Calculated properties

crystal & symmetry & system & theory & remark & result \\
\hline
Cu2O(100) with 5.6 bridging OH per nm² (a model of copper's native oxide), carrying the product of O-H* + RuO4 → O-RuO3(OH)* & - & reaction RuO3(OH)* + H2 → RuHO3* + H2O, lateral cell area: 1.43 nm² & r²SCAN+rVV10 & not checked against measurements; its electronic state is in doubt; the precursor's own reaction is doubtful & energy of the adsorbed products relative to the separated reactants -0.70 eV; E$_{des}$ of the gaseous product 0.58 eV \\
aqueous [Ru(H2O)6]³⁺ & - & octahedral, doublet & B3LYP-D4/C-PCM with no outer waters & - & highest ν$_{harm}$ 3772 cm-1 \\
amorphous InGaZnO$_4$ quenched at 3 K/ps & - & O atom (bonded to 2 In and 2 Zn at 2.04 to 2.22 Å), pristine, quenched model 3 & LAK on r²SCAN geometries & such values missed their lab check; a learned potential made the glass; the sign means little, as η is near 1 & ¹⁷O quadrupolar coupling constant C_Q 1.61 MHz \\
a-SiO$_2$ with an OH site density of 4.1 sites/nm² & - & bis(cyclopentadienyl)ruthenium adsorbed on a full inhibitor layer of (dimethylamino)trimethylsilane (bound by SiMe3(NMe2) + H* → SiC3H9* + C2H7N; 2.8 per nm²), lateral cell area: 1.45 nm² & r²SCAN+rVV10 & one patch of a glass that a learned potential made; the slab has a lower form & minimum molecule–inhibitor H–H distance 2.23 Å; height of the precursor's Ru relative to the undisturbed layer's topmost non-H atom 1.5 Å; adsorbate net charge from Bader analysis 0.01 e \\
diffusion of C toward the bulk at the Al/Rh-terminated RhAl(110) surface & - & carbon coverage 1.3 nm⁻², from the most favorable site on the surface to the most favorable one at most 2.15 Å beneath it & r²SCAN+rVV10 + harmonic transition-state theory on rescaled rev-vdW-DF2 geometries and vibrations & not checked against measurements; a lower route may have been missed & log₁₀(k/s⁻¹) at 200 °C -1.0; log₁₀(k/s⁻¹) at 300 °C 1.4; log₁₀(k/s⁻¹) at 400 °C 3.1 \\
diamond-cubic Ge & Fd-3m & interstitial Si, charge +2 & HSE06 (partly with r²SCAN force constants) + T-matrix & not checked against measurements; from a small supercell, whose images affect the defect strongly & ν$_{res}$ for phonon scattering 3.8 THz \\
R3m InGaZnO$_4$ with Ta substituted for 6.25% of the In atoms (7.7×10²⁰ cm⁻³) & - & ordered uncharged dopants in a crystal with separate gallium and zinc layers, r2SCAN-optimized lattice of the undoped material, spin-orbit effects ignored & r2SCAN & the same calculation in HSE06 missed its lab check & computed Δ(E$_C$ − E$_V$) of the pristine host with the same density n of jellium-compensated electrons 0.000 eV; optical gap widening in a charged cell of the undoped host with as many extra electrons and a uniform positive background 1.447 eV; electron optical effective mass (undoped host, same electron concentration, jellium background) 0.497 m_e; unscreened plasma frequency of the undoped host with the same number of electrons in a jellium background 2.06 eV \\
bixbyite In2O3 & Ia-3 & C on O's site next to interstitial H, charge +1, atom: O with 1 C at 1.50 Å and 2 In at 2.19 to 2.21 Å, 1.5 Å from the defect & r²SCAN ΔSCF & such values missed their lab check & binding-energy shift of the O 1s photoemission peak from its position in the defect-free material 1.30 eV; initial-state contribution to the O 1s core-level shift relative to the perfect crystal 1.12 eV; final-state term of the O 1s CLS (referenced to the defect-free bulk) 0.18 eV \\
CH$_3$ adsorption on Si(100)-2×1 with a single H on each atom of every dimer & - & molecular adsorption, coverage 0.85 nm⁻² & rev-vdW-DF2//r²SCAN+rVV10 & not checked against measurements; at best metastable, as a reacted form is lower in r2SCAN+rVV10; a bond of the surface opens & energy of adsorption, negative when adsorption is favorable -1.13 eV \\
Rh(111) with one Rh atom 2.2 Å below the surface replaced by Ta & - & - & BEEF-vdW on rescaled rev-vdW-DF2 geometries & the same calculation in rev-vdW-DF2 missed its lab check on pure metals & reaction energy ΔE for host + Ta(s) → Ta-substituted host + Rh(s) -2.62 eV; segregation energy ΔE$_{seg}$ referenced to a like site 4.3 Å beneath the surface (negative values favour this site) -0.55 eV \\
Si$_{0.5}$Ge$_{0.5}$(100)-(2×1) with one H per dimer atom & - & etch step (*Ge)GeF3 + HF(g) → *GeH + GeF4(g) (HF breaking the last Ge-Ge back bond; once the site has reacted with 2 HF), lateral cell area of 1.22 nm² & rev-vdW-DF2//r²SCAN+rVV10 & not checked against measurements; one random arrangement of the alloy & adsorption energy before reaction (negative if bound) -0.39 eV; ΔE$_r$ from isolated reactants to desorbed products 0.52 eV; energy of reaction from the isolated reactants to the adsorbed products, without desorption 0.26 eV; desorption energy of the volatile product 0.26 eV \\
alpha-beryllium oxide & - & Ru in an interstitial position ($\mathrm{Ru_{i}}$), chemical potentials referenced to the elemental phases & HSE06 & a lower state may be missing; a hybrid suits this metal reservoir poorly; not checked against measurements & E$_f$(q = 0, E$_F$ = E$_{VBM}$) 12.83 eV; E$_f$(q = -1, E$_F$ = E$_{VBM}$) 19.17 eV; E$_f$(q = -2, E$_F$ = E$_{VBM}$) 26.18 eV; E$_f$(q = -4, E$_F$ = E$_{VBM}$) 43.03 eV \\
hexagonal Co (cobalt) & P6$_3$/mmc, #194 & cleavage along a (0001) plane doped with P at Co sites, phosphorus sheet concentration 4.78/nm², equivalent to 1 in every 4 primitive planar cells, neutral supercell, split at an interlayer distance of 1.98 Å & RPBE on rescaled PBEsol geometries & not checked against measurements & Griffith work of fracture after relaxation (both fracture surfaces together) 3.08 J/m² \\
3C-silicon carbide & - & carbon divacancy (VC–VC), 3C polytype, charge +1, spin 1/2, about Cs symmetry, nucleus: Si with 4 C at 1.88 to 1.89 Å, 3.05 Å from the atom with the most spin, mean of 2 alike & r²SCAN on HSE06 geometries & the isotropic part lacks core polarization & isotropic part of the ²⁹Si hyperfine tensor -18.2 MHz; anisotropic ²⁹Si hyperfine constant b (A∥ = a + 2b) -2.46 MHz \\
the Σ61 (954)[-111] symmetric tilt grain boundary in fcc Al & - & - & r2SCAN & - & maximum interstitial hole radius (hole center to nearest nucleus) 2.32 Å \\
reaction Pt(MeCp)(CH3)3* → Pt(CH3)3* + (MeCp)* on Si-terminated PtSi(011) (axes b < a < c) & - & - & harmonic transition-state theory on RPBE//rev-vdW-DF2 & further bonds break past the saddle & log10 of the forward rate coefficient in s⁻¹ at 200 °C 2.8; log10 of the forward rate coefficient in s⁻¹ at 300 °C 4.4; log10 of the forward rate coefficient in s⁻¹ at 400 °C 5.5; log₁₀(k_−1/s⁻¹), reverse step, per site with θ = 1 for each reacting adsorbate, T = 300 °C -9.4; log10 γ at 300 °C, γ = reaction probability per gas-surface collision -15.0 \\
platinum in place of an tantalum atom in amorphous Ta$_{36}$Si$_{14}$N$_{50}$ & - & site average & RPBE on r²SCAN geometries & not checked against measurements; a learned potential made the glass; the glass settled further at some sites; only 1 site gave a value; sites were chosen for an easy hop of the host's atom & vacancy-mediated migration barrier into an adjacent Ta vacancy 1.36 eV \\
bilayer of WSSe (Se-W-S from the bottom) on MoSe2 with its upper layer shifted 7/12 of the cell's long diagonal from AbA AbA stacking & - & sites lettered from the bottom, anions in capitals, strained to a common lattice, AbA BcB is at 1/3 & r²SCAN+rVV10 & not checked against measurements & relative energy with respect to AbA BcB stacking 6.79 meV per unit cell; van der Waals gap (distance between facing atomic planes) 3.352 Å; dipole potential step (upper vacuum relative to lower vacuum) -646.1 mV \\
pristine TiN(100) & - & reaction SiMe2(tBu)(NMe2) → C8H20NSi* + H* (by C-H scission, on the surface's metal atoms; SiMe2(tBu)(NMe2) = (tert-butyl)(dimethylamino)dimethylsilane), at a gas pressure of 10 Pa, in a 1.16 nm² simulation cell & transition-state theory on optB88-vdW//r²SCAN+rVV10 & r2SCAN+rVV10 missed its lab check on sticking probabilities; with estimated vibrations & Arrhenius activation energy for reaction from the adsorbed state (250 °C) 1.67 eV; log10 of the rate constant from the adsorbed state in s⁻¹ at 250 °C -3.4; log10 of the reverse rate constant in s⁻¹ at 250 °C 2.2; log10 of the reaction probability per surface collision at 250 °C -13.8 \\
the reaction N2* → 2 N* on Si-terminated hexagonal MoSi2(10-11) & - & - & RPBE//rev-vdW-DF2 & the surface itself rearranges; the reactant is unbound in this method, so this means little & activation barrier relative to the adsorbed reactant 0.92 eV \\
reaction CHF$_2$O(g) + e⁻ → HCOF⁻(g) + F(g) & - & parent molecule: difluoromethoxy radical & CCSD(T)//ωB97X-D3(BJ) & not checked against measurements & thermodynamic threshold (T = 0 K) 1.71 eV \\
RhPb2 & I4/mcm & r2SCAN structure & PBEsol + Boltzmann transport with a constant mean free path & not checked against measurements & transverse orbital magnetoresistance Δρ/ρ at Bλ = 100 T nm (averaged over three axes) 3.1 %; transverse orbital magnetoresistance Δρ/ρ at Bλ = 1000 T nm (averaged over three axes) 70 %; orbital magnetoresistance with field parallel to current (average of three axes, B times mean free path = 100 T nm) 1.6 %; orbital magnetoresistance with field parallel to current (average of three axes, B times mean free path = 1000 T nm) 27 % \\
one Au atom on a free-standing 1H-MoSe$_2$ sheet with an O impurity on one Se site of the upper surface & - & at the saddle point for penetration through the sheet & r²SCAN+rVV10 & - & energy cost of deforming the sheet 5.96 eV \\
cubic diamond (carbon) & - & C-C pair ($\mathrm{C_{i}}$–$\mathrm{C_{i}}$), charge +1, C2h symmetry, local vibrational mode: the 5th highest of 5 found about its light atoms & r2SCAN & the defect has a further local mode, which wasn't calculated & change in harmonic wavenumber when both of the defect's carbon-12 atoms are replaced by carbon-13 -11.8 cm-1 \\
aqueous cleavage of the Zn-O bond of Zn(OH)(H2O)2-OGa(OH)2(H2O) (a cluster model of an oxide of In, Ga, Zn or Sn, such as IGZO or ITO) by water & - & +3 explicit H2O, pure H2O, hydrolysis & r²SCAN-D4/SMD//B3LYP-D4 & this method missed its lab check; the metal has fewer neighbors than in many solids, so may react far more easily than its film; the metal may hold too few waters; ωB97M-V's barriers on metals are below measured ones; forms with a further bridge, which can be much lower, were left out & ΔG‡(25 °C, largest rise from reactants or any earlier minimum) 32.6 kJ/mol; log10 of the reaction rate per bond in 1/s from the Eyring equation for pure water at 25 °C 7.1 \\
gas-phase reaction Ti(OMe)4(NH3) → Ti(OMe)4 + NH3 & - & - & CCSD(T)//PBE0-D3(BJ) & not checked against measurements & BDE_298 49.6 kJ/mol \\
an isolated pair of neutral Cu and Sn atoms & - & lowest electronic state found, head-on collision, by centre-of-mass energy & scalar-relativistic r²SCAN & not checked against measurements & closest-approach distance at 1000 eV 0.625 Å; closest-approach distance at 3000 eV 0.4516 Å \\
monoclinic (P21/c) ZrO2 with N on 1.56% of the anion sites and F on 1.56% of the anion sites & - & stress-free, Zr32O62NF cell & HSE06 & not checked against measurements & shortest axis of the pseudocubic unit cell 5.158 Å; intermediate pseudocubic lattice parameter 5.197 Å; largest pseudocubic lattice parameter 5.327 Å \\
tetragonal (P42/nmc) Hf$_{0.5}$Zr$_{0.5}$O$_2$:Zn with Zn at a cation-site fraction of 3.12% and compensating V_O at an O-site fraction of 1.56% & - & cell and ions relaxed to zero stress, single Zr$_{16}$Hf$_{15}$ZnO$_{63}$ SQS cell & r2SCAN & not checked against measurements & ε$_∞$ (mean) 4.86 \\
Nb2SnC MAX phase & P63/mmc & - & r²SCAN + SOC & not checked against measurements & ρ₀λ product along a (constant mean free path approximation) 9.80 ×10⁻¹⁶ Ω m²; ρ₀λ product along c (constant mean free path approximation) 18.9 ×10⁻¹⁶ Ω m²; directionally averaged resistivity–mean free path product, constant-λ approximation 11.7 ×10⁻¹⁶ Ω m² \\
diffusive transport of cobalt along the Σ5[001](210) symmetric tilt GB in niobium (bcc) & - & - & RPBE & the same calculation in r2SCAN missed its lab check & [001] diffusion activation energy, migration plus any defect formation 1.16 eV \\
Y,F-codoped polar orthorhombic ZrO$_2$ (Pca2₁) with Y on 12.5% of cation sites and F on 6.25% of anion sites & - & cell and ions relaxed to zero stress, single Zr$_{28}$Y$_4$O$_{60}$F$_4$ SQS cell & r²SCAN+rVV10 & not checked against measurements & Hill bulk modulus, B$_H$ 205 GPa; shear modulus (Voigt–Reuss–Hill average) 100 GPa \\